DFT results

1. Al/Cl co-substituted rutile TiO2 (2 Ti-site Al and 2 O-site Cl per 8 f.u.), minimum-energy configuration among those examined, no residual stress, sp. gr. Cm, rutile parent-cell axes (a ≤ b): GGA-PBEsol (remark: the same calculation in r2SCAN+rVV10 missed its lab check; the cell is polar, so this may be a frozen ferroelectric's response; undoped rutile TiO2 comes out much too soft) polar soft-mode frequency ωSM along a 270 cm^-1, frequency of the b-polarised soft phonon 270 cm^-1, soft-mode frequency along the c axis 161 cm^-1, a-axis soft-mode contribution normalized to the a-axis ionic dielectric constant 0.14, fraction of the b-axis ionic permittivity due to the soft mode 0.14, proportion of the ionic dielectric response along c arising from the soft phonon 0.22
2. magnesium-doped wurtzite ZnO (33.3% of cation sites), (0001) film, equibiaxial strain -3%, one SQS realization (Zn32Mg16O48), lowest unconstrained path found for polarization switching in 48 f.u.: HSE06 on r²SCAN+rVV10 geometries (remark: not checked against measurements) ferroelectric switching barrier 58.8 meV per formula unit
3. gaseous (cyclopentadienyl)trimethoxotitanium (TiCp(OMe)3), O atom (bonded to C and Ti; one of 3 alike), single molecule in vacuum: RPBE ΔSCF on r²SCAN+rVV10 geometries O 1s binding energy (referenced to the vacuum level, calibrated to one measured line) 536.44 eV, O 1s XPS peak shift in binding energy, referenced to O with 2 bonded H neighbours in H2O vapour -3.46 eV
4. Mo single atom + V_S(top) + V_S(bottom), nearest pair, in free-standing 1T-HfS2 monolayer: rev-vdW-DF2 on r²SCAN+rVV10 geometries (remark: the same calculation in r2SCAN+rVV10 missed its lab check; may not be converged) Eb at the lowest-energy site, relative to the free atom (positive = bound) 4.59 eV, energy at the top of the pass-through barrier, relative to the atom far from the sheet -3.18 eV, relative energy of the deepest site (zero: adatom on pristine sheet) -0.44 eV, energy change from an adatom on the pristine sheet to the transition state for crossing the sheet 0.97 eV
5. monoclinic hafnium oxide, Ti interstitial (Ti_i), net magnetization 0 μB (q = 0), 1 μB (q = -1): r²SCAN (remark: the spin is unsure; a lower electronic state was found; such barriers missed their lab check, and real ones can be far lower) electron capture barrier Eb (classical, CCD, initial charge state q = 0) 0.13 eV
6. dissociation of gaseous SnCl2Br2⁺ into SnCl2Br and Br⁺: ωB97M-V//ωB97X-D3(BJ) (remark: not checked against measurements) D(0 K) 4.12 eV
7. NH2-covered Si-terminated HfSi(210) surface (cell axes b < c < a), supercell area of 1.07 nm²: r²SCAN+rVV10//rev-vdW-DF2 (remark: not checked against measurements; the surface itself rearranges; at best metastable in rev-vdW-DF2) mean formation energy per adsorbate at 13.1 per nm², against NH3(g) and H2(g) -0.29 eV
8. zincite (zinc oxide), H interstitial (H_i): DD-RSH-CAM + a hydrogenic model with r²SCAN's band mass (remark: the host's gap may be too wide; this method missed its lab check) charge-state transition level (0/+) referenced to the VBM 3.91 eV, charge-state transition level (0/+) under the CBM 0.03 eV; vs observed: ZnO (P63mc): defect level below the conduction band = 30 meV (for H, donor, interstitial, EPR), defect level below the conduction band = 37 meV, or 0.037 eV (for H, donor, interstitial)
9. SiCl3CH3 adsorbed on Si-terminated tetragonal MoSi2(112): detailed balance with unit sticking on rev-vdW-DF2 (remark: this method missed its lab check on binding energies) log10(kd/s⁻¹) for desorption at 200 °C 12.0, log10(kd/s⁻¹) for desorption at 300 °C 12.6, log10(kd/s⁻¹) for desorption at 400 °C 13.0
10. β-silicon nitride, vacant N site (Va_N), most favourable atomic arrangement for each defect charge: HSE (remark: not checked against measurements) formation energy relative to the unstrained crystal at -1.5% hydrostatic volume strain, charge -1, Fermi energy at the valence band edge -75 meV, formation energy relative to the unstrained crystal at +1.5% hydrostatic volume strain, charge -1, Fermi energy at the valence band edge 61 meV, strain-induced shift in formation energy under -2% in-plane biaxial strain on (001), q = -1, EF = E_VBM -606 meV, strain-induced shift in formation energy under +2% in-plane biaxial strain on (001), q = -1, EF = E_VBM 543 meV, strain-induced shift in formation energy for the lowest-energy defect orientation, uniaxial stress along [100], -1% strain, q = -1, EF = E_VBM -147 meV, strain-induced shift in formation energy for the lowest-energy defect orientation, uniaxial stress along [100], +1% strain, q = -1, EF = E_VBM 16 meV
11. cubic gallium arsenide, Cr dopant on a Ga site (Cr_Ga), net magnetization 2 μB (q = +1), 3 μB (q = 0): r²SCAN (remark: may be a broken-symmetry spin state; from an extrapolated curve; such barriers missed their lab check, and real ones can be far lower) electron capture barrier Eb (classical, CCD, initial charge state q = +1) 0.82 eV
12. tetragonal Ta4N5 (I4/m), r2SCAN-relaxed structure: PBEsol + Boltzmann transport with a constant relaxation time (remark: the same calculation in r2SCAN missed its lab check on Hall coefficients for a constant mean free path; so anisotropic that a polycrystal's value can lie far from the mean) ordinary low-field Hall coefficient RH for B ∥ a at 295 K (negative for electrons) -1.44 ×10⁻¹⁰ m³/C, weak-field ordinary Hall constant at 295 K for a c-axis field (positive if hole-like) -7.03 ×10⁻¹⁰ m³/C, direction-averaged ordinary low-field Hall coefficient RH at 295 K (negative for electrons) -3.30 ×10⁻¹⁰ m³/C
13. hexagonal cobalt (P63/mmc), substitutional Pd on the Co site at a prismatic ⟨a⟩ edge dislocation, 1/3⟨11-20⟩(1-100) slip system, line direction ξ = [0001], 1 defect per 8.2 Å of line length: RPBE shortest interatomic distance to Pd at the core 2.52 Å, Loewdin partial charge of the palladium atom at the dislocation core -0.04 e, Hirshfeld μ(Pd), core site 0.23 Bohr magnetons, distance of the lowest-energy site from the dislocation core centre 1.4 Å, excess Voronoi volume of the lowest-energy site, evaluated in the undecorated dislocation core 18.3 %
14. bare anatase TiO2(101), N atom (in C2H6N; bonded to 2 C, and to Ti of the surface) of the adsorbed product of the step SiMe3(NMe2) → SiMe3* + NMe2*, coverage 0.86 per nm²: PBEsol ΔSCF on r²SCAN+rVV10 geometries (remark: not checked against measurements; the product may have lower forms) N 1s BE shift referenced to N attached to 2 C and one Si in TMSDMA vapor -0.66 eV
15. amorphous mixed oxide of indium, gallium and zinc in the atomic proportions 1:1:2, nearest metal to an H on metal at an O vacancy holding two H (charge 0): LAK on r²SCAN geometries (remark: such values missed their lab check, which had only other elements; a learned potential made the glass; some sites include a lasting rearrangement of the glass) ¹¹⁵In C_Q magnitude (mean of 5 In sites) 318 MHz, smallest absolute ¹¹⁵In quadrupole coupling constant C_Q among 5 sites where the atom is In 188 MHz, ¹¹⁵In C_Q magnitude (max. of 5 In sites) 442 MHz, 1σ scatter of absolute ¹¹⁵In C_Q values over 5 sites occupied by In 94 MHz
16. gas-phase dissociative ionization e⁻ + Fe(CO)3(NCMe) → Fe(CO)2(NCMe)⁺ + CO + 2 e⁻, NCMe: acetonitrile: ωB97M-V//ωB97X-D3(BJ) (remark: not checked against measurements; far from the other functionals) thermodynamic energy threshold E_thr at 0 K 6.81 eV
17. single O_Al defect 2.8 Å beneath the Al-terminated RuAl(100) surface, O shifts off the site during geometry optimization: BEEF-vdW on rescaled rev-vdW-DF2 geometries (remark: the same calculation in rev-vdW-DF2 missed its lab check on pure metals) substitution energy of O for Al (O referenced to gas-phase H2O minus H2, Al to solid Al) 4.72 eV, seg. energy (ref. like site at depth 5.8 Å, negative favors this site) -0.23 eV
18. bare Ru(0001) surface, reaction HfCpCl3 → Hf(C5H5)Cl2* + Cl* (HfCpCl3 = trichloro(cyclopentadienyl)hafnium) at a full inhibitor layer of acetylacetone (enol) (bound by Hacac → C5H7O2* + ½ H2; 2.5 per nm²), less one molecule per cell,, 10 Pa gas pressure, 1.57 nm² cell: transition-state theory on optB88-vdW//r²SCAN+rVV10 (remark: not checked against measurements; an unconfirmed saddle; the inhibitors move aside, over an unknown barrier; the product can fall back, so it assumes a further step that takes 1 s; with estimated vibrations) log10 of the net rate per site in s⁻¹ at 150 °C, ignoring competing reactions 4.1, log10 of the net rate per site in s⁻¹ at 250 °C, ignoring competing reactions 1.6, log10 of the net rate per site in s⁻¹ at 350 °C, ignoring competing reactions -1.0
19. alpha-cristobalite SiO2 (101) surface carrying 4.9 × 10¹⁴ single silanols/cm², band of the O-H stretch of hydrogen-bonded OH bonded to Si (the lower in wavenumber of 2 such; one mode per cell) at the reacting site after the step O-H* + Hf(OMe)4 → O-Hf(OMe)3* + MeOH, 1.6 nm² surface cell: r²SCAN+rVV10 (remark: such values missed their lab check in r2SCAN+rVV10; the product may have lower forms) harmonic vibrational wavenumber ν̃ 3293 cm^-1, harmonic wavenumber with deuterium substituted for hydrogen 2405 cm^-1
20. N_O + H near the interface of amorphous HfO2 on amorphous In3GaZn2O8, 6.4 angstroms inside the In3GaZn2O8 (amorphous) from interface 1: r²SCAN (remark: one site in one model; a metastable level in HSE06; the glass itself may hold the carrier; the passivant doesn't stay bonded at the defect; the same calculation in HSE06 missed its lab check) ε(+1/0) − E_VBM, a-In3GaZn2O8 0.08 eV
21. Au on Se's site in free-standing monolayer InSe: HSE (remark: the same atoms are lower as another defect; such values missed their lab check) charge-state transition level (0/+) referenced to the VBM 1.39 eV, charge-state transition level (0/+) under the CBM 0.87 eV, ε(+1/0) − E_vac -5.04 eV
22. amorphous In-Zn oxide (In:Zn = 1:5), Zn atom (neighbours O at 1.91, 1.95 and 2.02 Å; nearest metal Zn at 2.66 Å; 2.32 Å from the defect) at an O vacancy (charge +1; the missing O was bonded to 1 In and 3 Zn; nearest metals Zn at 1.3 Å, Zn at 1.7 Å, Zn at 2.3 Å, In at 2.6 Å and Zn at 3.3 Å): LAK on r²SCAN geometries (remark: a learned potential made the glass; it may ionize in a larger cell; this form is never the stable one in HSE06) local s spin magnetization inside the PAW sphere 0.001 electrons, α minus β p-electron population in the atom's PAW sphere 0.000 electrons, spin-up minus spin-down d occupation in the atom's PAW sphere 0.006 electrons
23. gaseous Si(allyl)Cl3, name: (allyl)trichlorosilane: r²SCAN-D4//ωB97X-D3(BJ) (remark: not checked against measurements) ionization energy without geometry relaxation 9.44 eV, adiabatic ionization energy (AIE) 8.93 eV, adiabatic electron affinity (AEA) 0.56 eV, anion vertical detachment energy 2.65 eV
24. cubic indium oxide, vacant In site (Va_In), charge +2, spin 3/2, on the In site with 6 O at a mean 2.19 Å, about C2 symmetry, nucleus: In with 6 O at 2.15 to 2.24 Å, 4.79 Å from the atom with the most spin: HSE (remark: a lower, rearranged state exists; the state is in doubt; the ground state is unsure; the isotropic part lacks core polarization) ¹¹⁵In hyperfine A-tensor eigenvalue with the smallest absolute value -5.29 MHz, indium-115 hyperfine tensor eigenvalue with the second-largest absolute value -5.47 MHz, largest-magnitude principal value of the ¹¹⁵In hyperfine tensor -5.79 MHz
25. unpassivated InP(110) surface, etch step *InF + F2(g) → *InF-F + F (on 1 P) (F2 splitting its F-F bond; once the site has reacted with 1 F2), 1.47 nm² supercell: ωB97M-V//r²SCAN+rVV10 (remark: not checked against measurements; a barrierless path may exist; a higher saddle may lie on the way; a lower path may exist; the saddle covers only a later part of the step; the saddle covers only part of the step) Ea,rev 0.09 eV
26. fully passivated Ge(100)-2×1 with one OH on each dimer atom along one side of the row and one H on each along the other, band of the torsion of CH3 bonded to C (mixed with the skeletal bend at N bonded to two C and Hf; 2 modes per cell) at the reacting site after the step O-H* + Hf(NEtMe)4 → O-Hf(NEtMe)3* + HNEtMe, 1.3 nm² surface cell: GGA-PBEsol (remark: the product may have lower forms) intensity-weighted harmonic frequency ΣI_iω_i/ΣI_i 302 cm^-1
27. amorphous indium zinc oxide with an atomic In:Zn ratio of 5:1, In atom (neighbours O at 2.10, 2.15, 2.16, 2.16 and 2.19 Å; nearest metal In at 2.93 Å; 2.15 Å from the defect) at an O vacancy (charge +1; the missing O was bonded to 4 In; nearest metals In at 1.9 Å, In at 2.1 Å, In at 2.4 Å, In at 2.9 Å and In at 3.7 Å): HSE06 on r²SCAN geometries (remark: a learned potential made the glass; it may ionize in a larger cell; this form is never the stable one in HSE06) local s spin magnetization inside the PAW sphere 0.020 electrons, α minus β p-electron population in the atom's PAW sphere 0.019 electrons, spin-up minus spin-down d occupation in the atom's PAW sphere 0.009 electrons
28. orthorhombic titanium disilicide (Fddd), In dopant on a Ti site (In_Ti): PBEsol on r²SCAN geometries (remark: not checked against measurements) E_sol(In), μ_In = E_bulk(In), μ_Ti = E_bulk(Ti) 4.29 eV
29. cubic Li3Au (Fm-3m), r2SCAN-relaxed structure: HSE06 + Boltzmann transport with a constant mean free path (remark: not checked against measurements; the lattice has imaginary phonons at 295 K in one or more functionals) three-axis-averaged transverse orbital Δρ/ρ(0) at Bℓ = 100 T nm (ℓ the mean free path) 0.85 %, three-axis-averaged transverse orbital Δρ/ρ(0) at Bℓ = 1000 T nm (ℓ the mean free path) 23 %, three-axis-averaged longitudinal orbital magnetoresistance at Bλ = 100 T·nm 0.20 %, three-axis-averaged longitudinal orbital magnetoresistance at Bλ = 1000 T·nm 10 %
30. gas-phase reaction Ti(N(CH3)2)4 → Ti(CH3NCH2)(N(CH3)2)2 + HN(CH3)2: PBE0-D3(BJ) (remark: the same calculation in ωB97M-V missed its lab check on main-group barriers; the saddle lies below the separated products) enthalpy of activation at 298 K for a single step 136.7 kJ/mol, ΔS‡ at 298 K and 1 bar for one step -7 J/(mol K)
31. cubic cadmium telluride (F-43m), coherent twin interface on the (111) plane, rotation twin, 3% compression along the plane normal, enthalpy at that constant normal stress: LDA on r²SCAN geometries −eΔφ across the fault, going toward the cation face (φ = electrostatic potential) 0.004 eV
32. InGaZnO4 (P2/m), interstitial N, Ga and Zn ordered in rows, charge +1, spin 1, about Cs symmetry, nucleus: O with 1 Ga at 1.93 Å and 3 In at 2.19 to 2.23 Å, 2.66 Å from the atom with the most spin: r²SCAN on HSE06 geometries (remark: this charge is never the stable one) ¹⁷O quadrupole coupling constant 0.98 MHz, Voronoi spin population of the atom 0.039 electrons